crystal  symmetry  case  method  remark  result
wurtzite AlN  P63mc  interstitial Al, net spin 1 μB at charge 0 and 0 μB at charge -1, in a metastable form at charge -1  r2SCAN  such barriers missed their lab check, and real ones can be far lower  classical barrier for electron capture at charge state 0 (configuration-coordinate diagram) 0.13 eV; Marcus barrier height for electron trapping at the defect with charge 0 0.13 eV
β-Si$_{3}$N$_{4}$  -  $\mathrm{Mg_{Si}}$–$\mathrm{Hf_{Si}}$ pair, net spin 1 μB at charge +1 and 0 μB at charge 0, in a metastable form at charge 0  DD-r²SCAN  from an extrapolated curve; such barriers missed their lab check, and real ones can be far lower  height of the crossing point above the initial-state minimum in the configuration coordinate diagram, hole capture at q = 0 0.00 eV; E$_{b}$ (Marcus), hole capture, q = 0 0.00 eV
beta-Ga$_{2}$O$_{3}$  -  $\mathrm{Rh_{Ga}}$, on the Ga site with 6 O neighbours at a mean 2.00 Å, net spin 2 μB at charge +2 and 1 μB at charge +1  r2SCAN  one charge would lose its carrier to a band; such barriers missed their lab check, and real ones can be far lower  classical barrier for electron capture at charge state +2 (configuration-coordinate diagram) 2.23 eV
o-HfO$_{2}$  Pca2$_{1}$  $\mathrm{O_{i}}$, net spin 0 μB at charge 0 and 1 μB at charge -1  HISS  a lower electronic state was found; one charge is never the lowest (negative U); from an extrapolated curve; such barriers missed their lab check, and real ones can be far lower  classical barrier for electron capture at charge state 0 (configuration-coordinate diagram) 0.08 eV; Marcus barrier height for electron trapping at the defect with charge 0 0.02 eV; E$_{b}$ (Marcus), hole capture, q = -1 0.01 eV
cubic Y2O3  Ia-3  Sc on Y's site, on the Y site with 6 O neighbours at a mean 2.28 Å, net spin 0 μB at charge 0 and 1 μB at charge -1  HISS  from an extrapolated curve; such barriers missed their lab check, and real ones can be far lower  classical barrier for electron capture at charge state 0 (configuration-coordinate diagram) 0.22 eV; Marcus barrier height for electron trapping at the defect with charge 0 0.22 eV
ordered Hf$_{0.5}$Zr$_{0.5}$O$_{2}$  Pc  $\mathrm{H_{i}}$–$\mathrm{V_{O}}$ pair, on the O site with 1 Hf + 2 Zr neighbours at a mean 2.11 Å, net spin 0 μB at charge -1 and 1 μB at charge -2, in a metastable form at charge -1  DD-r²SCAN  a lower electronic state was found; such barriers missed their lab check, and real ones can be far lower  classical barrier for electron capture at charge state -1 (configuration-coordinate diagram) 0.00 eV; Marcus barrier height for electron trapping at the defect with charge -1 0.00 eV
GaN  -  $\mathrm{Ta_{i}}$, net spin 0 μB at charge +5 and 1 μB at charge +4  r2SCAN  the same atoms are lower as another defect; an unsure charge correction; from an extrapolated curve; such barriers missed their lab check, and real ones can be far lower  classical barrier for electron capture at charge state +5 (configuration-coordinate diagram) 0.85 eV
baddeleyite (ZrO$_{2}$)  -  $\mathrm{Ir_{Zr}}$, net spin 0 μB at charge -1 and 1 μB at charge -2  HSE06  a lower electronic state was found; one charge is never the lowest (negative U); one vibration describes it poorly; from an extrapolated curve; such barriers missed their lab check, and real ones can be far lower  classical barrier for electron capture at charge state -1 (configuration-coordinate diagram) 0.50 eV; Marcus barrier height for electron trapping at the defect with charge -1 0.27 eV
rhombohedral perovskite LaAlO$_{3}$  -  $\mathrm{Mn_{Al}}$, net spin 4 μB at charge 0 and 5 μB at charge -1  DD-r²SCAN  such barriers missed their lab check, and real ones can be far lower  classical barrier for electron capture at charge state 0 (configuration-coordinate diagram) 0.10 eV; Marcus barrier height for electron trapping at the defect with charge 0 0.12 eV; E$_{b}$ (Marcus), hole capture, q = -1 0.95 eV
sphalerite (ZnS)  -  $\mathrm{P_{S}}$, net spin 1 μB at charge 0 and 0 μB at charge -1  r2SCAN  such barriers missed their lab check, and real ones can be far lower  classical barrier for electron capture at charge state 0 (configuration-coordinate diagram) 2.03 eV
rutile GeO$_{2}$  -  $\mathrm{Ru_{Ge}}$, net spin 3 μB at charge +1 and 2 μB at charge 0  DD-r²SCAN  such barriers missed their lab check, and real ones can be far lower  height of the crossing point above the initial-state minimum in the configuration coordinate diagram, hole capture at q = 0 0.18 eV; E$_{b}$ (Marcus), hole capture, q = 0 0.17 eV
Si  -  $\mathrm{Sb_{Si}}$–$\mathrm{C_{Si}}$ pair, net spin 1 μB at charge 0 and 0 μB at charge -1  DD-r²SCAN  such barriers missed their lab check, and real ones can be far lower  classical barrier for electron capture at charge state 0 (configuration-coordinate diagram) 0.02 eV; Marcus barrier height for electron trapping at the defect with charge 0 0.02 eV; E$_{b}$ (Marcus), hole capture, q = -1 1.24 eV
sapphire (Al$_{2}$O$_{3}$)  -  $\mathrm{H_{i}}$–$\mathrm{C_{O}}$ pair, net spin 1 μB at charge -2 and 0 μB at charge -3  r2SCAN  one charge is never the lowest (negative U); the pair isn't bound at some charges; the carrier changes its orbital on the way; from an extrapolated curve; such barriers missed their lab check, and real ones can be far lower  height of the crossing point above the initial-state minimum in the configuration coordinate diagram, hole capture at q = -3 0.76 eV
bixbyite In2O3  Ia-3  N on O's site next to a vacancy of In, on the In site with 6 O neighbours at a mean 2.19 Å, net spin 1 μB at charge +3 and 0 μB at charge +2  HSE06  it has rearranged away from the named sites; one charge is never the lowest (negative U); the same atoms are lower as another defect; the host also self-traps holes; such barriers missed their lab check, and real ones can be far lower  height of the crossing point above the initial-state minimum in the configuration coordinate diagram, hole capture at q = +2 0.14 eV
α-quartz SiO$_{2}$  P3$_{2}$21  $\mathrm{P_{Si}}$–$\mathrm{C_{O}}$ pair, net spin 0 μB at charge +3 and 1 μB at charge +2  HISS  one charge is never the lowest (negative U); the pair isn't bound at some charges; an unsure charge correction; one vibration describes it poorly; such barriers missed their lab check, and real ones can be far lower  height of the crossing point above the initial-state minimum in the configuration coordinate diagram, hole capture at q = +2 0.00 eV; E$_{b}$ (Marcus), hole capture, q = +2 0.03 eV
hexagonal La2O3  P-3m1  Ni on La's site, net spin 2 μB at charge -1 and 1 μB at charge -2, in a metastable form at charge -1  HISS  it has rearranged away from the named sites; the host also self-traps holes; such barriers missed their lab check, and real ones can be far lower  height of the crossing point above the initial-state minimum in the configuration coordinate diagram, hole capture at q = -2 1.47 eV; E$_{b}$ (Marcus), hole capture, q = -2 1.29 eV